DFT results

rhombohedral Ba3NiIr(0001) in #160 by r2SCAN+rVV10 → surface energy γ 0.35 J/m^2